formula, space group, system, method, result
tetragonal MgRh4Zn2In, P4/mmm, "neutral indium antisite on the zinc site (site 2 of 2), 32-atom cell, chemical potentials of the pure elements", BEEF-vdW, formation energy E_f -0.17 eV
rhombohedral Al2B3P4As, R3m, "(11-20) surface plane, film thickness 6.9 Å", HISS, ionization potential 6.16 eV
monoclinic Ga2Al2BAs5, Cm, "neutral aluminum antisite on the arsenic site (site 4 of 5), 30-atom cell, chemical potentials of the pure elements", r2SCAN meta-GGA, formation energy E_f 3.09 eV
tetragonal Fe3Pd5, P4/mmm, -, HSE06 hybrid DFT, calculated energy gap 0.00 eV